Crystal	Symmetry	System	Method	Remark	Result
unbroken Ge-O bond near the HfO2-on-Ge(001) interface	-	0.0 Å into the Ge from interface 1, the upper (001) face of Ge against HfO2, total charge 0, reaction: Ge-O + H2 → Ge-H + H-O	r²SCAN + transition-state theory with a kT/h prefactor	one path at one site in one model; the bonds that change differ from those named; an end point may not be fully relaxed; not checked against measurements	log10(kf/s⁻¹) with zero-point energy correction at 125 °C -8.8; log10(kf/s⁻¹) with zero-point energy correction at 400 °C 0.3; log10 of the reverse-reaction rate per second with zero-point vibrational energy correction, 125 °C -5.3; log10 of the reverse-reaction rate per second with zero-point vibrational energy correction, 400 °C 2.4
MgO (magnesium monoxide)	-	vanadium substituting for Mg, charge +1, spin 1, about D4h symmetry, nucleus: O with 1 V at 2.02 Å and 5 Mg at 2.13 to 2.21 Å, 2.02 Å from the atom with the most spin, mean of 4 alike	r²SCAN on HSE06 geometries	in a test radical the isotropic part was over 25% off the all-electron value	¹⁷O A_iso 0.04 MHz; anisotropic ¹⁷O hyperfine coupling constant b (A∥ = a + 2b) -2.47 MHz
a-SiO2 (4.1 OH/nm²)	-	band of the antisymmetric C-H stretch of CH3 bonded to N (mixed with the antisymmetric C-H stretch of CH3 bonded to C; the higher in wavenumber of 2 such; 2 modes per cell) at the reacting site before the step (O)2Hf(NEtMe)2* + H2O → (O)2Hf(NEtMe)(OH)* + HNEtMe (earlier: Hf(NEtMe)4 binds at O-H and loses NEtMe as HNEtMe, then the grafted group loses NEtMe as HNEtMe to another O-H), 1.5 nm² cell	DFT-PBEsol	such values missed their lab check in r2SCAN+rVV10; one small patch, and a learned potential made the glass	intensity-weighted band centre (harmonic) 3026 1/cm
wurtzite AlN	P63mc	Zn on Al's site next to interstitial H, net spin 0 μB at charge 0 and 1 μB at charge -1, in a metastable form at charge 0	HISS	one charge is never the lowest (negative U); other motions may carry the capture; one vibration describes it poorly; the carrier changes its orbital on the way; from an extrapolated curve; such barriers missed their lab check, and real ones can be far lower	Marcus barrier height for hole trapping at the defect with charge -1 0.03 eV
the first intermediate in the aqueous cleavage of the Si-H bond of SiH(SiH3)(OH)-H (a cluster model of silicon) by OH⁻	-	3 further explicit waters, etchant at 1 mol/L, associative path; at this point: adduct	ωB97M-V/SMD//B3LYP-D4	-	Wiberg bond index of the Si–H bond to the leaving group 0.88; net atomic charge of the silicon centre from intrinsic atomic orbitals 0.90 e; net atomic charge of the leaving H from IAO population analysis -0.21 e
bare Mo(110)	-	band of the C-H stretch of CH3 bonded to N (the lower in wavenumber of 2 such; 2 modes per cell) at the reacting site before the step NMe2* → MeN=CH2* + H* (earlier: NMe2 is adsorbed alone), 1.1 nm² cell	r²SCAN+rVV10	such values missed their lab check in r2SCAN+rVV10	intensity-weighted band centre (harmonic) 2866 1/cm; Morse estimate of the anharmonic vibrational wave number 2713 1/cm; harmonic wavenumber after deuteration (H → D) 2073 1/cm
aqueous cleavage of the Si-C bond of SiF3-CH=CH2 (a cluster model of a low-k film, as made or after a plasma) by water	-	3 further explicit waters, in pure water, associative path	ωB97M-V/SMD//B3LYP-D4	this method missed its lab check	Eel(reactant complex) − Eel(separated reactants) -17.7 kJ mol⁻¹; electronic energy of the first saddle point (Si–O bond formation) measured from the separated reactants -19.5 kJ mol⁻¹; electronic energy ΔE of the first intermediate (an adduct) with the separated reactants as zero -25.5 kJ mol⁻¹; ΔE(TS2, H transfer) relative to separated reactants -16.8 kJ mol⁻¹; relative electronic energy of the second intermediate (adduct, separated reactants set to zero) -32.1 kJ mol⁻¹; electronic energy of the third transition state relative to the separated reactants (Si-O forms, Si-C breaks and 2 H transfers) 75.5 kJ/mol
glassy GeSe2	-	reaction Se-Se + CH3OH → Se-OCH3 + H-Se of one molecule with one Se-Se bond, at one 2.35 Å bond picked as typical, with the attacked Se bonded to 1 Se and 1 Ge, and the leaving Se to 1 Se and 1 Ge at an angle of 100° to the bond	rev-vdW-DF2 on r²SCAN+rVV10 geometries	barely checked against measurements; a learned potential made the glass; probably about 0.2 eV too low, to judge by coupled cluster on molecules; the highest of 2 saddles	transition-state energy relative to the gas-phase molecule and pristine glass 1.71 eV; E_act with respect to the molecule's most favorable state next to the bond 2.13 eV
zinc at the coincidence-lattice interface between Ru(0001) and the Ta-terminated (0001) face of WC-type TaN	-	one solute atom per 1.01 nm², matched at 16:13 surface cells, rotated by 13.9°, TaN strained by 2.2% and 2.2%	RPBE	the same calculation in r2SCAN missed its lab check; an idealized interface, with no sites tried inside the TaN; the conductor would break within itself first	Rice-Wang strengthening energy per solute atom (positive = strengthening, negative = embrittling), solute remaining on the TaN surface -0.91 eV
PtSSe (Se-Pt-S from the bottom) on ZrS2 at an upper-layer sliding of 7/12 of the long cell diagonal from AbC CbA stacking	-	sites lettered from the bottom, anions in capitals, strained to a common lattice, AbC AcB is at 1/3	r²SCAN+rVV10	not checked against measurements	energy measured from that of the AbC AcB stacking sequence 21.87 meV per unit cell; interlayer separation measured between the facing planes of atoms 3.192 angstrom; potential step (top vacuum minus bottom vacuum) -751.3 mV
amorphous oxide of In and Ga in the atomic ratio 1:2	-	Ga atom (neighbours O at 1.85, 1.93, 1.97 and 1.98 Å; nearest metal Ga at 2.68 Å; 2.09 Å from the defect) at an O vacancy holding one H (charge 0; as H on metal; the missing O was bonded to 4 Ga; nearest metals Ga at 1.7 Å, Ga at 2.0 Å, Ga at 2.1 Å, Ga at 2.1 Å and Ga at 3.3 Å)	HSE06 on r²SCAN geometries	a learned potential made the glass; this form is never the stable one in HSE06	integrated s spin density within the atom's PAW sphere 0.044 electrons; spin-up minus spin-down p occupancy of the atom's PAW sphere 0.061 electrons; d contribution to the atomic spin moment inside the PAW sphere 0.020 electrons
NiAl	Pm-3m	randomly placed Ar atoms on Al sites, 2.8 per 100 lattice sites, or 6% of the Al sites	DFT-PBEsol	many defects may have changed form on relaxing	typical dNN(Ar–Ar) 4.02 angstrom; typical shortest Ar–Al distance for each Ar atom 2.86 angstrom; typical shortest Ar–Ni distance for each Ar atom 2.54 angstrom; typical dNN(Al–Al) 2.82 angstrom; typical shortest Al–Ni distance for each Al atom 2.43 angstrom; typical dNN(Ni–Ni) 2.76 angstrom
NbC (columbium carbide)	Fm-3m, #225	F bound to the C vacancy	r²SCAN+rVV10 on rescaled r²SCAN geometries	not checked against measurements	log10 of the vacancy concentration per host atom required to trap 50% of the F at 100 °C -55.9; log10 of the vacancy concentration per host atom required to trap 50% of the F at 400 °C -30.6; log10 of the vacancy concentration per host atom required to trap 50% of the F at 800 °C -18.8
reaction Cu(hfac)(cod)* → Cu(CF3C(O)CC(CF3)O)(cod)* + H* on Al-terminated θ-CuAl2(001) precovered with 13.7 H per nm²	-	1.83 nm² cell, cod: 1,5-cyclooctadiene, hfac: hexafluoroacetylacetonate	optB88-vdW//rev-vdW-DF2	the same calculation in rev-vdW-DF2 missed its lab check on clean surfaces' barriers; the surface itself rearranges; the layer rearranges into a higher form than its reference, and a lower one may exist; may include a further rebuilding of the surface	saddle-point energy with respect to the gaseous reactant -0.51 eV
HfZrO4 (hafnium zirconate)	Pc, #7	W-H pair (W_Hf–H_i), polar orthorhombic phase, Hf and Zr in alternate (001) planes, charge -1, C1 symmetry, local vibrational mode: the highest of 3, mainly a stretch of W-H	PBEsol at r²SCAN's lattice	-	harmonic wavenumber ν̃ 1842 1/cm
a shorted capacitor of polar (Pca21) ZrO2 (001) between W(110) electrodes	-	8 cation planes thick, bcc W strained to fit the film, abrupt single-domain model, polarization counted from cubic fluorite, with 1/2 N added for each outermost cation at its top interface, polarized away from the top interface	PBEsol with a finer k-mesh on r²SCAN+rVV10 geometries	not checked against measurements; includes any change in the interface's reconstruction	energy of the N-enriched interface relative to the stoichiometric one (N2 reservoir at 0 K, no corrections) -2.17 eV per N added
monoclinic hafnium(IV) oxide	P21/c, #14	F-Si pair (F_O–Si_Hf), charge 0, spin 1/2, on the O site with 3 Hf at a mean 2.08 Å, about C1 symmetry, nucleus: O with 1 Si at 1.72 Å and 2 Hf at 2.12 to 2.13 Å, 1.72 Å from the atom with the most spin	r²SCAN on HSE06 geometries	in a test radical the isotropic part was over 25% off the all-electron value	¹⁷O A_iso -35.8 MHz; anisotropic ¹⁷O hyperfine coupling constant b (A∥ = a + 2b) -7.89 MHz
reaction Al(CH3)3* → Al(CH3)2* + CH3* on Al-terminated RuAl(100) precovered with 2.5 Me-amd per nm²	-	1.61 nm² cell, Me-amd: N,N'-dimethylacetamidinate	RPBE//rev-vdW-DF2	the layer rearranges into a higher form than its reference, and a lower one may exist	reverse barrier referenced to the products adsorbed separately 0.84 eV
(10-14)-oriented MnCl2 surface	-	reaction Mn(Me2amd)* + Cl* + H(Me2amd)(g) → Mn(Me2amd)2* + HCl(g) (Me2amd = N,N'-dimethylacetamidinate) at a top Mn atom (originally bonded to 5 Cl), 1.58 nm² cell	rev-vdW-DF2//r²SCAN+rVV10	not checked against measurements	energy of reaction for ligand uptake 0.51 eV
In on Al's site near the interface of Al2O3 on As-terminated In0.5Ga0.5As(001)	-	0.2 Å into the amorphous Al2O3 from interface 1, the upper As-terminated (001) face of In0.5Ga0.5As against Al2O3, at a site bonded to 1 As + 4 O	DFT-HSE06	one site in one model; one charge is only metastable; the glass itself may hold the carrier; includes a wider rearrangement of the stack; not converged with the cell's size; this method missed its lab check	-1/-2 trap level above the In0.5Ga0.5As valence band edge 0.60 eV; E_CBM(In0.5Ga0.5As) − ε(-1/-2) -0.08 eV; -1/-2 trap level above the valence band edge of amorphous Al2O3 4.66 eV; trap depth below the conduction band of amorphous Al2O3, -1/-2 transition 0.78 eV
decomposition of Al(C2H5)3Cl* to Al(C2H5)2Cl* + C2H5* on D0₂₃-structured (I4/mmm) ZrAl3(110) with Al termination	-	-	harmonic transition-state theory on r²SCAN+rVV10//rev-vdW-DF2	the same calculation in rev-vdW-DF2 missed its lab check on barriers	log10(kf/s⁻¹) at 200 °C 6.8; log10(kf/s⁻¹) at 300 °C 7.9; log10(kf/s⁻¹) at 400 °C 8.7; log10 kb (s⁻¹ per site, unit coverages) at 300 °C 1.9
amorphous In-Ga-Zn oxide (In:Ga:Zn = 2:3:1)	-	O atom (bonded to 1 In and 2 Ga; to 2 In and 2 Ga without the defect; 3.09 Å from the defect) at an O vacancy (charge 0; the missing O was bonded to 3 In; nearest metals In at 1.4 Å, In at 2.1 Å, In at 2.2 Å, Ga at 3.1 Å and Zn at 3.3 Å)	DFT-r2SCAN	such values missed their lab check; a learned potential made the glass	electric quadrupole coupling constant C_Q of the O-17 nucleus 4.78 MHz; asymmetry ηQ of the quadrupole coupling tensor 0.40
Nb (columbium)	Im-3m, #229	bound vacancy–chlorine pair, Cl next to 5 Nb	r²SCAN+rVV10 on rescaled r²SCAN geometries	not checked against measurements	Eb of interstitial Cl to the vacancy (no ZPE, Eb > 0 for attraction) 2.70 eV; Eb(Cl–vacancy) for interstitial Cl (positive = bound, incl. r²SCAN ZPE) 2.73 eV
the reaction Ru(hfac)2(CO)2* → Ru(CF3C(O)CC(CF3)O)(hfac)(CO)2* + H* on Ru(0001) precovered with 5.0 H per nm²	-	1.59 nm² cell, hfac: hexafluoroacetylacetonate	harmonic transition-state theory on r²SCAN+rVV10//rev-vdW-DF2	the same calculation in rev-vdW-DF2 missed its lab check on clean surfaces' barriers; the search may have missed a lower arrangement of the layer; may be too fast, as any rise to the separated fragments isn't counted	log10(kf/s⁻¹) at 200 °C 5.1; log10(kf/s⁻¹) at 300 °C 6.6; log10(kf/s⁻¹) at 400 °C 7.7
GaMe3 adsorbed on bare zinc-blende ZnS(110)	-	coverage 0.82 per nm², intact	rev-vdW-DF2//r²SCAN+rVV10	the same calculation in r2SCAN+rVV10 missed its lab check	ΔE_ads (negative means binding) -0.78 eV
cubic zinc-blende Al0.75Sc0.25N with 2.08% of the cations substituted by Ca and 2.08% by Si	-	stress-free, one quasi-random Al34Sc12SiCaN48 cell	DFT-r2SCAN	not checked against measurements	ΔE relative to wurtzite 108.0 meV per formula unit
amorphous Si3N4 with 4.3 NH2 and 4.3 NH per nm²	-	reaction N-H* + Hf(NMe2)4 → N-Hf(NMe2)3* + HNMe2 (first ligand exchange), 1.16 nm² cell	ωB97M-V//r²SCAN+rVV10	r2SCAN+rVV10 missed its lab check on barriers; its edge-sharing tetrahedra may be unusually reactive; one patch of a glass that a learned potential made; the path ends above the lowest product, and the step's own rise may be far lower	max(Ej − Ei) over all states i and later states j of the reaction path, including the desorbed state 0.78 eV
clean platinum (111) surface	-	ordered monolayer of the phosphonic acid C11H25O4P (R-PO(OH)2 → RPO3H* + ½ H2, R = 11-hydroxyundecyl), 4.28 molecules per nm², 2 per cell	r²SCAN+rVV10 on rev-vdW-DF2 geometries	this kind of calculation missed its lab check; such changes were mostly too negative	work function shift ΔΦ on coating -0.75 eV
SiO2 on (1-100) GaN	-	Ga dangling bond (backed by three N) (charge +1; 1.0 Å into the GaN from the interface; nearest its centre are Ga at 0.0 Å, N at 1.9 Å and N at 1.9 Å) in a stack	PBEsol on HSE06 geometries	atoms' shifts narrowly missed their lab check; one small model of the interface	defect-induced initial-state O 1s core-level shift for one atom 3.5 Å from the defect center 0.63 eV
gaseous LaCl3(NMe3)	-	name: trichloro(trimethylamine)lanthanum	ωB97M-V without VV10//ωB97X-D3(BJ)	-	permanent electric dipole moment 4.54 D
clean a-InGaZnO4 slab	-	C atom (in C2H6N; bonded to 3 H and N; C-N 1.48 Å; one of 2 alike) of the adsorbed product of the step Hf(NMe2)3* → Hf(NMe2)2* + NMe2* (earlier: Hf(NMe2)4 dissociates at its bond to NMe2), coverage 0.86 per nm²	HSE06 ΔSCF on r²SCAN+rVV10 geometries	not checked against measurements; one small patch, and a learned potential made the glass; the product may have lower forms	core-level C 1s binding-energy shift relative to C bonded to 3 H and N in gaseous Hf(NMe2)4, a mean over 8 such atoms 0.72 eV
protolytic cleavage of a ligand from SnCl4 by (CH3)3CNH2 yielding Sn((CH3)3CNH)Cl3 and HCl in the gas phase	-	-	transition-state theory with Eckart tunneling on ωB97M-V//ωB97X-D3(BJ)	this method missed its lab check on rates	log10 k_HPL at 100 °C (k in cm³/molecule/s) -20.3; log10 k_HPL at 200 °C (k in cm³/molecule/s) -19.2; log10 k_HPL at 300 °C (k in cm³/molecule/s) -18.4; log10 k_HPL at 400 °C (k in cm³/molecule/s) -17.9